According to transition-state theory on r2SCAN+rVV10, methoxo(methyl)bis(methylcyclopentadienyl)hafnium adsorbed on a full inhibitor layer of acetic acid (bound by AcOH → C2H3O2* + ½ H2; 7.4 per nm²), less one molecule per cell, on bare W(110) (1.48 nm² cell, gas at 10 Pa) (remark: not checked against measurements; with estimated vibrations) has a log₁₀ of the equilibrium fractional surface coverage of the undissociated molecule at 250 °C, reactions excluded of -10.5. According to transition-state theory on rev-vdW-DF2//r2SCAN+rVV10, H2 adsorbed on amorphous Si3N4 with 4.3 NH2 and 4.3 NH per nm², carrying the product of N-H* + RuCp2 → N-Ru(C5H5)* + CpH (cell footprint 1.16 nm², gas pressure set to 10 Pa) (remark: not checked against measurements; one patch of a glass that a learned potential made; the reference surface relaxed to a lower form; the slab has a lower form) has a log₁₀ of the equilibrium fractional surface coverage of the undissociated molecule at 250 °C, reactions excluded of -8.3. At the transition-state theory on optB88-vdW//r2SCAN+rVV10 level, dicarbonyl(cyclopentadienyl)(ethyl)ruthenium adsorbed on a full inhibitor layer of acetylacetone (enol) (bound by Hacac → C5H7O2* + ½ H2; 2.5 per nm²), less one molecule per cell, on clean Ru(0001) (cell footprint 1.57 nm², gas pressure set to 10 Pa) (remark: not checked against measurements; it binds more strongly between the inhibitors; rates may be too high at low temperature; with estimated vibrations) shows a log₁₀ of the equilibrium fractional surface coverage of the undissociated molecule at 250 °C, reactions excluded of -5.3. At the transition-state theory on rev-vdW-DF2//r2SCAN+rVV10 level, diethyl disulfide adsorbed on a-SiO₂ with a surface OH coverage of 4.1 per nm² (cell footprint 1.45 nm², gas pressure set to 10 Pa) (remark: not checked against measurements; one patch of a glass that a learned potential made; the slab has a lower form) shows a log₁₀ of the equilibrium fractional surface coverage of the undissociated molecule at 250 °C, reactions excluded of -4.0.